DFT results

Within r²SCAN+rVV10, an SnS-type monolayer of PbGeSSe (Ge and Se above, Pb and S below) (uniform polarization reversal at fixed lattice, at the transition state) (remark: not checked against measurements) is found to have a Pb–Se separation, Pb with coordination 5 of 2.74 angstrom, a length of the shortest Pb–S bond at the 5-coordinated Pb site of 2.89 angstrom, a maximum Pb–S bond length for Pb with coordination number 5 of 3.04 angstrom, a Ge–S separation, Ge with coordination 5 of 2.37 angstrom, a length of the shortest Ge–Se bond at the 5-coordinated Ge site of 2.73 angstrom and a maximum Ge–Se bond length for Ge with coordination number 5 of 3.20 angstrom.